Computed values

PdCrAs (P-62m)
functional: r2SCAN
average volume per atom: 16 Å^3/atom